DFT results

Within GAM, a substitutional K impurity at the Sr site (K_Sr) in SrZn₂Al₆ [P4/mmm] (substitution level 1/4) is found to have an electronic DOS in a window of about ±0.4 eV centered on the Fermi energy of 0.418 states/eV per atom.
In the lab, ZnSiP2 (I-42d) shows a band gap of 2.07 eV (chalcopyrite, 298 K, pseudodirect, possibly indirect). chalcopyrite ZnSiP2 [I-42d] was studied in DSH, where its calculated maximum gap around the Fermi energy equals 1.953 eV and its calculated energy gap between occupied and unoccupied states equals 1.953 eV.
When GeSb4Te7 (amorphous) is measured, the optical gap is 0.5 eV (film, optical transmission). A substitutional C impurity at the Ge site (C_Ge) in trigonal GeSb₄Te₇ (substitution level 1/4) was studied in PBE0, where its calculated maximum gap around the Fermi energy equals 1.022 eV and its calculated energy gap between occupied and unoccupied states equals 1.022 eV.
Within MACE-MPA-0 (machine-learned potential), CuAgB₂Se₄ [I4̄] is found to have an E_f of -0.08 eV/atom.
the MoFePtNi(100) surface [I4̄m2] (5.4-Å-thick slab) was studied in DFT (PBEsol) (remark: doubtful), where its electronic DOS in a window of about ±0.2 eV centered on the Fermi energy equals 0.987 states/eV per atom, its electron spin polarization in an energy window around EF equals -12.58 % and its highest spin moment of any atom equals 2.950 μ_B.
A substitutional Zr impurity at the Ca site (Zr_Ca) in Ca₂PtAu [Fm3̄m] (substitution level 1/16) was studied in DFT (r2SCAN), where its lattice parameter a equals 7.061 Å, its ⟨d⟩ from the doped site to its 8 NNs equals 2.833 Å and its volume change per atom equals -0.238 %.
Within DFT (r2SCAN), In3Ga2Te5 [I4/mmm] is found to have a calculated E_gap of 0.00 eV.
Measurements on U2PN2 (P-3m1) find an ordered moment of 1.7 μB (for U, 4.2 K). U₂PN₂ [I4/mmm] was studied in DFT (r2SCAN), where its electronic DOS in a window of about ±0.4 eV centered on the Fermi energy equals 0.829 states/eV per atom, its electron spin polarization in an energy window around EF equals 98.12 % and its highest spin moment of any atom equals 1.275 μ_B.
A neutral Cu vacancy defect (Vac_Cu) (next to 9 Cu and 3 Rh) in Rh₂Cu₅ [P1̄] (28 atoms per supercell) was studied in DFT (PBEsol), where its electronic DOS in a window of about ±0.4 eV centered on the Fermi energy equals 1.030 states/eV per atom.
A substitutional Te impurity at the Br site (Te_Br) (next to 2 Na and 4 Tl) in NaTl₃Br₄ [Cmmm] (25% Te substitution) was studied in DSH (remark: doubtful), where its total magnetic moment per cell equals 0.167 μ_B and its highest spin moment of any atom equals 0.090 μ_B.
Within DFT (PBEsol), the BaCa₂Mg(110) surface [P4/mmm] (11.1-Å-thick slab) is found to have a work function Φ of 2.67 eV.
the La₂PdNiSb₂(112̄0) surface [P6̄m2] (4.5-Å-thick slab) was studied in hybrid DFT (HSE06), where its calculated minimum vertical band gap equals 0.938 eV.
Ge2TeS3 [C2] was studied in hybrid DFT (HSE06), where its volume equals 27.8 Å³/atom.
The (010) surface of Ti3Sn [Cmcm] (15.6 Å film) was studied in hybrid DFT (HSE06), where its work function Φ equals 4.04 eV.
A (100) film of Co3Si (about 8 Å thick, with Fe for the outermost Co) was studied in DFT (PBEsol), where its electronic DOS in a window of about ±0.2 eV centered on the Fermi energy equals 1.156 states/eV per atom and its electron spin polarization in an energy window around EF equals -48.32 %.
RhInBi [F-43m] was studied in DFT (r2SCAN), where its lattice parameter a equals 6.491 Å.